Computed values

With MACE-MPA-0 (machine-learned potential), we obtain for orthorhombic FeCo7 intermetallic (Fmmm) (remark: without LO-TO splitting) a highest zone-center phonon frequency of 221 cm-1.
With WC, we obtain for CdAl3 (P-6m2) (remark: without LO-TO splitting) a highest zone-center phonon frequency of 309 cm-1.
Calculations on In3GaTe2Se2 (P3m1) with rev-vdW-DF2 (remark: without LO-TO splitting) yield a highest zone-center phonon frequency of 233 cm-1.
Calculations on γ-MoC (P-6m2) (+2.25% shear strain between [1-100] and [11-20]) with r2SCAN (remark: without LO-TO splitting) yield a highest zone-center phonon frequency of 605 cm-1.
With PBEsol, we obtain for rock-salt NTi (-1% equibiaxial strain in (001)) (remark: without LO-TO splitting) a highest zone-center phonon frequency of 567 cm-1.
With PET-MAD-S 1.6 (machine-learned potential), we obtain for tetragonal ordered InP0.2As0.8 (I-4m2) (remark: without LO-TO splitting) a highest zone-center phonon frequency of 301 cm-1.
Calculations on β-LiAl (Fd-3m) with LDA (remark: without LO-TO splitting) yield a highest zone-center phonon frequency of 398 cm-1.
Calculations on CaGa2P2 (P63/mmc) (at 3 GPa) with PBE (remark: without LO-TO splitting) yield a highest zone-center phonon frequency of 330 cm-1.
Calculations on Sr2TiMoO6 (P4/mmm) with MACE-MPA-0 (machine-learned potential) (remark: without LO-TO splitting) yield a highest zone-center phonon frequency of 652 cm-1.
Calculations on cubic tungsten sulfide (WS3) (Pm-3m) (-1.2% equibiaxial strain in (111)) with rev-vdW-DF2 (remark: without LO-TO splitting) yield a highest zone-center phonon frequency of 397 cm-1.
Calculations on orthorhombic Al3As2Sb (Imm2) (-2% equibiaxial strain in (001)) with PBEsol (remark: without LO-TO splitting) yield a highest zone-center phonon frequency of 359 cm-1.
Calculations on GaAlN2 (P4/mmm) with PW91 (remark: without LO-TO splitting) yield a highest zone-center phonon frequency of 648 cm-1.
With LDA, we obtain for 4H-Ge (P63/mmc) (remark: without LO-TO splitting) a highest zone-center phonon frequency of 293 cm-1. When Ge (diamond type, Fd-3m) is measured, the highest zone-centre phonon is 301 cm⁻¹ (Raman scattering).
Calculations on trigonal strontium titanium vanadium telluride (Sr2TiVTe6) (P-3m1) with MACE-MPA-0 (machine-learned potential) (remark: without LO-TO splitting) yield a highest zone-center phonon frequency of 210 cm-1.
Calculations on cubic BaCl2 (under uniaxial strain of +1.5% in the [001] direction) with LDA (remark: without LO-TO splitting) yield a highest zone-center phonon frequency of 175 cm-1.
With rigid-ion Morse (force field), we obtain for tetragonal calcium strontium tin oxide (CaSrSn2O6) (P4/mmm) (remark: without LO-TO splitting) a highest zone-center phonon frequency of 783 cm-1.